crystal; space group; case; measured; functional; remark; result
stannite-type CZGS; -; -; band gap 2.25 eV (stannite, 300 K, direct); DD-RSH-CAM; -; "computed largest gap near EF 2.095 eV; computed energy gap between occupied and unoccupied states 2.095 eV"
Ni4Pt4Cu; I4/mmm; -; -; SevenNet-l3i5 (machine-learned potential); -; "C44 75.70 GPa; maximum zone-centre phonon frequency ω_max of the modelled cell 224.1 cm^-1; excess enthalpy over a mechanical mixture of I4/mmm Ni8Cu and I4/mmm Pt8Cu -58.21 meV per atom; polycrystalline Poisson's ratio ν (Hill average) 0.378; polycrystalline P-wave velocity 4.246 km/s; isotropic aggregate VS 1.882 km/s"
Nb2IrCo3; No. 194; -; -; LDA; -; near-Fermi-level density of states (DOS, window half-width ≈ 0.4 eV) 1.315 states/eV per atom
Ag2Cu2TeO6; No. 12; (010) surface plane, 13.2 Å film; -; HSEsol; "not the ground state; doubtful: this k-mesh is coarse for a metal"; electron affinity χ 4.17 eV
titanium trisulphide (TiS3); No. 11; aluminum dopant on a sulfur site (site 2 of 3), 1 in 24; -; rVV10; -; substitutional energy 0.45 eV
In2Sn3S7; No. 11; neutral tin monovacancy (site 1 of 3), 48-atom cell, from the pure elements; -; r²SCAN; -; defect formation enthalpy ΔHf 1.23 eV
ZrPdIn5; No. 123; nickel dopant on a palladium site, 25% Ni; -; HSE06; -; near-Fermi-level density of states (DOS, window half-width ≈ 0.4 eV) 0.390 states/eV per atom
Pb3S2Br2; No. 12; (001) surface plane, 7.6 Å film; -; MS-PBEl; -; IP 5.57 eV
MgTi4O8; F-43m; (001) surface, 8.4 Å film; -; HSE06; -; computed bandgap energy 0.00 eV
LaCe2Sn3Bi6; C2/m; -; -; GGA-PBEsol; -; "polycrystalline P-wave velocity 2.996 km/s; isotropic aggregate VS 1.443 km/s; Debye temperature from elastic wave velocities 159.0 K"
PtPdNi2; -; (11-20) film, about 8 Å thick, with Zn for the outermost Pd; -; BEEF-vdW; -; magnetization M 0.46 μ_B/atom
MgCd2Zn3Se6; No. 156; -; -; GGA-PBEsol; -; "computed largest gap near EF 0.872 eV; computed energy gap between occupied and unoccupied states 0.872 eV"
digallium triselenide (Ga2Se3); No. 12; neutral selenium monovacancy (site 1 of 3), 30-atom cell; undoped Ga2Se3 (phase not stated): band gap 1.9 eV; DD-r²SCANH; -; "computed largest gap near EF 1.871 eV; computed energy gap between occupied and unoccupied states 1.871 eV"
tellurium(VI) oxide (TeO3); -; free-standing 2D crystal; -; PBEsol+D3(BJ); -; "computed largest gap near EF 2.735 eV; computed energy gap between occupied and unoccupied states 2.735 eV"
Ti5Ru6Sb; No. 71; (001) surface plane, 13.0 Å film; -; r²SCAN; -; "average nearest-neighbor distance 2.604 Å; geometric slab thickness excluding atomic radii 11.12 Å; min. internuclear distance 2.491 Å"
CoPt2Ni4; No. 160; -; -; SevenNet-l3i5 (machine-learned potential); -; formation energy from the elements 0.05 eV atom⁻¹
K2VBr6; No. 12; -; -; vdW-DF2; -; magnetization M 0.11 μ_B/atom
Be3ZnTe2S2; Cmm2; -; -; HSE06; -; "orientationally averaged effective hole mass (harmonic average) 0.332 m0; maximum zone-centre phonon frequency ω_max of the modelled cell 574.8 cm^-1; excess enthalpy over a mechanical mixture of P-43m Be3ZnTe4 and P-43m Be3ZnS4 94.17 meV per atom"
AuCu; No. 51; neutral copper monovacancy, 32-atom cell, Cu-rich; -; HSE06; doubtful: it includes the strain energy of another functional's geometry; defect formation enthalpy ΔHf 0.68 eV
indium zinc sulfide (ZnIn2S4); No. 111; -; -; HSE06; -; orientationally averaged effective hole mass (harmonic average) 0.524 m0
bismuth orthoniobate (BiNbO4); No. 15; (010) surface plane, 16.8 Å film; bulk BiNbO4 (phase not stated): band gap 2.6 eV; LDA; -; computed bandgap energy 2.49 eV
Sb4O5Br2; No. 14; neutral bromine monovacancy, 44-atom cell; -; r²SCAN+D3(BJ); -; "total spin magnetic moment of the cell 1 Bohr magnetons; maximum local spin moment 0.146 Bohr magnetons"
WNi2; No. 71; (110) surface plane, 8.5 Å film; -; HSE06; -; computed bandgap energy 0.00 eV
16H polytype of CdI2; P63mc; sheet, 1 layer; -; r²SCAN+rVV10; -; electron affinity χ 3.76 eV